Calculated properties

| Compound | Symmetry | Case | Theory | Remark | Result |
|---|---|---|---|---|---|
| rutile vanadium dioxide | - | - | MS-PBEl | - | average DOS within approximately ±0.2 eV of the Fermi level 0.423 states/eV per atom; spin polarisation in the vicinity of the Fermi level 100 %; largest local spin magnetic moment μ_spin 1.129 μB |
| Ti4CN3 | Cmmm, No. 65 | - | revTPSS | - | average DOS within approximately ±0.2 eV of the Fermi level 0.364 states/eV per atom |
| Mn6ZnGe | P-6m2 | - | HSE | - | average DOS within approximately ±0.2 eV of the Fermi level 0.432 states/eV per atom; spin polarisation in the vicinity of the Fermi level -33.29 %; largest local spin magnetic moment μ_spin 4.380 μB |
| Al3Ti4 | P6/mmm, No. 191 | under uniaxial strain of +1% in the [11-20] direction | r²SCAN | - | average DOS within approximately ±0.2 eV of the Fermi level 0.538 states/eV per atom; strain energy per atom 1.270 meV/atom; longitudinal stress in uniaxial tension (+) or compression (−) 2.471 GPa |
| ScBi2TiO6 | R3, No. 146 | lattice fixed to that of TiBi2FeO6 | rev-vdW-DF2+U | doubtful: a missing or small moment may come from starting with too little spin, or none | average DOS within approximately ±0.2 eV of the Fermi level 0.308 states/eV per atom |
| BiZnCaSb | I4/mmm, No. 139 | - | DFT-LDA | - | average DOS within approximately ±0.2 eV of the Fermi level 0.177 states/eV per atom |
| Co2CeBaO6 | P4/mmm, No. 123 | - | optPBE-vdW | - | average DOS within approximately ±0.2 eV of the Fermi level 0.742 states/eV per atom; spin polarisation in the vicinity of the Fermi level -54.49 % |
| Lu3CaSe4 | Cmmm, No. 65 | lattice fixed to that of CaLa3Se4 | WC | - | average DOS within approximately ±0.2 eV of the Fermi level 0.549 states/eV per atom |
| Cu2Se3 | Cmcm, No. 63 | (010) in-plane biaxial strain of +2.4% | rev-vdW-DF2 | - | average DOS within approximately ±0.2 eV of the Fermi level 0.486 states/eV per atom; strain energy per atom 3.629 meV/atom; half-trace of the in-plane stress tensor (compression negative) 1.344 GPa |
| IrV5 | Cmmm, No. 65 | external pressure of 2 GPa | vdW-DF-C09 | - | average DOS within approximately ±0.2 eV of the Fermi level 0.777 states/eV per atom |
| Pb2Au2CaSr | P-3m1, No. 164 | lattice fixed to that of SrCaAu2Sn2 | OFR2 | - | average DOS within approximately ±0.2 eV of the Fermi level 0.307 states/eV per atom |
| Pt3Ta | Fm-3m, No. 225 | lattice fixed to that of TaCu3 | HSE | - | average DOS within approximately ±0.2 eV of the Fermi level 0.563 states/eV per atom; Fermi-surface average of vF 5.573 10⁵ m/s |